First-principles data

r2SCAN meta-GGA run on Sr3Cu2Al7 (R-3m, no. 166) finished: field gradient Vzz (Cu) = -1.03 ×10²¹ V/m², field gradient's asymmetry (Cu) = 0.00, quadrupole coupling size (Cu) = 5.48 MHz, highest NQR line (Cu) = 2.74 MHz
r2SCAN+U run on CeCr2VO6 (R3) finished: energy above hull = 93 meV/atom, density = 5.90 g/cm³
HSE06 hybrid DFT run on LaCuF5 (C2/c, no. 15) finished: calculated least direct gap = 4.87 eV
HSE06 hybrid DFT run on KCdTiCl6 (C2/c, no. 15) finished: calculated least direct gap = 2.84 eV
r2SCAN+rVV10 shifted to the HSE06 gap run on KSnAsS5 (Pbam, no. 55) finished: refractive index at long wavelengths = 2.39, electronic permittivity = 5.73, refractive index at 589 nm = 2.58, birefringence at long wavelengths = 0.024, birefringence at 589 nm = 0.021, onset of direct absorption at 1 per μm = 2.67 eV
r2SCAN meta-GGA run on AsP2BrO8 (C2/m, no. 12) finished: mean Bader charge (As) = 3.10 e, mean Bader charge (P) = 3.90 e, mean Bader charge (Br) = 0.52 e, mean Bader charge (O) = -1.43 e
r2SCAN+U run on Ti19O30 (P1) finished: energy above hull = 27 meV/atom, density = 4.33 g/cm³
r2SCAN shifted to the HSE06 gap run on Gd2UO6 (Immm, no. 71) finished: refractive index at long wavelengths = 2.30, electronic permittivity = 5.27, refractive index at 589 nm = 2.39, birefringence at long wavelengths = 0.047, birefringence at 589 nm = 0.051, Abbe number = 17
r2SCAN+rVV10 run on Y6PtTe3S2 (C2/m) finished: electrons per atom (filled shells, Te 5p) = 4.6, band centre from the Fermi level (filled shells, Te 5p) = -4.07 eV, electrons per atom (filled shells, S 3p) = 4.7, band centre from the Fermi level (filled shells, S 3p) = -5.18 eV
r2SCAN+rVV10 run on Cd3AsI3 (Pm) finished: volume = 36.6 Å³/atom
r2SCAN meta-GGA run on TiPd3Al (Cmcm, no. 63) finished: elastic constant (C11) = 285 GPa, elastic constant (C12) = 147 GPa, elastic constant (C13) = 87.4 GPa, elastic constant (C22) = 226 GPa, elastic constant (C23) = 154 GPa, elastic constant (C33) = 282 GPa
r2SCAN meta-GGA run on Ca2Cu2Al (C2/c) (remark: metallic, and in good metals electrons carry most of the heat) finished: bulk over shear modulus = 2.22, longitudinal sound speed = 4.79 km/s, transverse sound speed = 2.54 km/s, mean sound speed = 2.84 km/s, Debye temperature = 306 K, minimum lattice thermal conductivity = 0.72 W/(m K)